Computed values

According to r2SCAN, V4CuTe8 [F-43m, #216] has a formation energy from the elements of -0.46 eV atom⁻¹. At the HSE06 level, carbon diselenide [P63/mmc, #194] (remark: doubtful: it includes the strain energy of another functional's geometry) shows a formation energy from the elements of 1.84 eV atom⁻¹. According to vdW-DF3-opt1, Nb3Mo3SnGe [R3, #146] has a formation energy from the elements of -0.21 eV atom⁻¹. At the MS1 level, C2H6S6 [P21/c, #14] (remark: doubtful: it includes the strain energy of another functional's geometry) shows a formation energy from the elements of 0.02 eV atom⁻¹. At the LDA level, Hf2TiS6 [P-31m, #162] (remark: doubtful: it includes the strain energy of another functional's geometry) shows a formation energy from the elements of -1.60 eV atom⁻¹. At the PBEsol level, Hf2Si6C7Ge [R3m, #160] shows a formation energy from the elements of -0.01 eV atom⁻¹. At the PET-MAD-S 1.6 (machine-learned potential) level, Rb4In4Po3Te [Cm, #8] shows a formation energy from the elements of -0.75 eV atom⁻¹. At the PET-OMat-S (machine-learned potential) level, YCrB4 [Cmmm, #65] shows a formation energy from the elements of -0.66 eV atom⁻¹. According to PBEsol, Fe6InSi [R-3m, #166] has a formation energy from the elements of -0.08 eV atom⁻¹. According to r2SCAN, InMn2Rh3 [P4/mmm] has a formation energy from the elements of -0.47 eV atom⁻¹. According to PET-OMat-S (machine-learned potential), V2MoSe6 [P-1, #2] (remark: doubtful: it includes the strain energy of another functional's geometry) has a formation energy from the elements of -0.62 eV atom⁻¹. At the RPA@r2SCAN level, copper(I) orthovanadate [I-42m, #121] shows a formation energy from the elements of -1.28 eV atom⁻¹. At the r2SCAN level, Ba2Pd3 [R-3m] shows a formation energy from the elements of -0.49 eV atom⁻¹. According to mBEEF, RuCu2 [P-3m1, #164] has a formation energy from the elements of 0.21 eV atom⁻¹. At the r2SCAN level, CsGaSe2 [C2/c, #15] shows a formation energy from the elements of -1.16 eV atom⁻¹. According to PBEsol, Pt6GeSi2 [Cmmm, #65] has a formation energy from the elements of -0.63 eV atom⁻¹. At the LDA level, AgAl2Se4 [P-42m, #111] shows a formation energy from the elements of -0.59 eV atom⁻¹. According to r2SCAN, Sn5S2Se2Te [C2/m] has a formation energy from the elements of -0.35 eV atom⁻¹. According to BEEF-vdW, HfPtS3Te [P3m1, #156] has a formation energy from the elements of -0.95 eV atom⁻¹. At the optB88-vdW level, Lu2Zn3Si [Fmmm] (remark: doubtful: it includes the strain energy of another functional's geometry) shows a formation energy from the elements of -0.44 eV atom⁻¹. According to MACE-MPA-0 (machine-learned potential), KZr2PbO6 [C2/c] has a formation energy from the elements of -2.58 eV atom⁻¹. According to RPA@r2SCAN, WMn2 [Fd-3m, #227] has a formation energy from the elements of -0.06 eV atom⁻¹. According to TM, CsUAuSe3 [Cmcm, #63] (remark: doubtful: it includes the strain energy of another functional's geometry) has a formation energy from the elements of -1.02 eV atom⁻¹. At the PBEsol level, Y2Cu4As5 [I4/mmm] shows a formation energy from the elements of -0.61 eV atom⁻¹. At the SCAN level, Fe6GaGe [P-6m2, #187] (remark: doubtful: it includes the strain energy of another functional's geometry) shows a formation energy from the elements of -0.14 eV atom⁻¹. According to r2SCAN, BeCdSi2As4 [I-4] has a formation energy from the elements of -0.21 eV atom⁻¹. According to MACE-MPA-0 (machine-learned potential), Hf2TiNi4Ge4 [Immm, #71] has a formation energy from the elements of -0.63 eV atom⁻¹. At the PBEsol level, Co4PtCu [P-6, #174] shows a formation energy from the elements of 0.03 eV atom⁻¹. At the MS-B86bl level, TiCrAs [P-62m, #189] (remark: doubtful: it includes the strain energy of another functional's geometry) shows a formation energy from the elements of -0.60 eV atom⁻¹. At the PBEsol level, TaW4MoN6 [P3m1, #156] shows a formation energy from the elements of -0.33 eV atom⁻¹. According to HSE06, calcium fluosilicate [R-3, #148] has a formation energy from the elements of -3.67 eV atom⁻¹. As measured, CaSiF6 (tetragonal) has a formation enthalpy of -2824 kJ/mol (298.15 K). According to PBE+U, La3FeO6 [Cmc21, #36] has a formation energy from the elements of -3.37 eV atom⁻¹.